Simulation summary

Calculations on Ca at the Σ3 (111)[1-10] symmetric tilt grain boundary of bcc Mo (solute coverage of one atom per 0.69 nm²) with PBEsol (remark: only its sign in r2SCAN was checked against measurements) yield a Rice-Wang change in the work of separation per solute atom (negative if embrittling) (solute at its most stable site on either fracture surface) of -3.31 eV.